## SnGe2C3Si2 in P1
DFT (r2SCAN) results
D_calc: 5.165 g/cm³
average distance from each atom to its closest neighbor: 2.010 angstrom
cell length a: 4.878 angstrom
unit cell dimension b: 4.891 angstrom
c: 5.836 angstrom
mean Ge–neighbor distance (4 nearest neighbors): 2.236 angstrom